{"compound": "initially clean InP(110) after adsorption of 1.4 Cl atoms per nm²", "system": "reaction Cl(g) → Cl(surface), periodic surface cell, 1.47 nm² in area", "method": "r²SCAN+rVV10", "remark": "this method missed its lab check on metals", "mean reaction energy (from zero up to this coverage) [eV]": -3.01}
{"compound": "aluminum nitride", "space_group": "P63mc, #186", "system": "Y on Al's site at the I2 stacking fault on (0001), in the q = 0 charge state", "method": "PBEsol on r²SCAN geometries", "remark": "not checked against measurements", "segregation energy (on the site nearest the fault plane, negative if bound) [eV]": 0.059, "segregation energy (on the lowest site near the fault, negative if bound) [eV]": -0.047}
{"compound": "N2 on the (110) surface of molybdenum precovered with 7.1 NH species per nm²", "system": "slab area 1.12 × 10⁻¹⁴ cm² per cell", "method": "rev-vdW-DF2", "remark": "the layer has a lower arrangement that the search missed; the search may have missed a lower arrangement of the layer", "shortest bond from adsorbate N to surface Mo [Å]": 2.06, "N-N bond length within the adsorbate [Å]": 1.31}
{"compound": "SiO2 (amorphous, surface OH: 4.1 nm⁻²)", "system": "band of the C-C stretch of CH3 bonded to C (mixed with the N-C stretch of CH3 bonded to N; one mode per cell) at the reacting site before the step O-H* + O-Hf(NEtMe)3* → (O)2Hf(NEtMe)2* + HNEtMe (earlier: Hf(NEtMe)4 binds at O-H and loses NEtMe as HNEtMe), computational cell 1.5 nm² in area", "method": "r²SCAN+rVV10", "remark": "not checked against measurements; one small patch, and a learned potential made the glass", "infrared intensity (per cell, field normal to the surface) [km/mol]": 2.6}
{"compound": "gas-phase dissociative ionization e⁻ + In(CH2Ph)Cl2 → InCl2⁺ + CH2Ph + 2 e⁻", "method": "B2GP-PLYP-D3(BJ)//ωB97X-D3(BJ)", "remark": "not checked against measurements; spin-contaminated", "thermochemical threshold energy at 0 K [eV]": 10.45}
{"compound": "amorphous InGaZnO4 quenched at 270 K/ps", "system": "O atom (neighbours Ga at 1.83 Å (which has 4 O), Zn at 1.96 Å (4 O), In at 2.13 Å (6 O)), defect-free, melt-quenched sample 1, broadened by 1 eV, energy scale aligned to the experimental peak of ZnO", "method": "LAK with a full core hole on r²SCAN geometries", "remark": "such values missed their lab check; a learned potential made the glass", "onset of the O K-edge absorption (where the cross-section reaches 0.25 Mb) [eV]": 532.15, "centroid of the O K-edge absorption (over 528 to 548 eV) [eV]": 538.23, "peak energy of the O K-edge absorption (1st of 2 peaks) [eV]": 534.0, "peak energy of the O K-edge absorption (2nd of 2 peaks) [eV]": 538.2}
{"compound": "BHCl2 on the (211) surface of rhodium", "method": "detailed balance with unit sticking on RPBE//rev-vdW-DF2", "remark": "the same calculation in rev-vdW-DF2 missed its lab check on binding energies; some starts fell apart, so it may be short-lived", "log10 of the desorption rate constant in s⁻¹ (200 °C)": 5.5, "log10 of the desorption rate constant in s⁻¹ (300 °C)": 7.5, "log10 of the desorption rate constant in s⁻¹ (400 °C)": 8.8}
{"compound": "Cd + Ir system (two neutral atoms in free space)", "system": "pair energy minus the sum of the isolated-atom energies, lowest state found", "method": "scalar-relativistic Hartree-Fock", "remark": "not checked against measurements", "interaction energy (0.9 Å apart) [eV]": 453.4, "interaction energy (1 Å apart) [eV]": 285.2}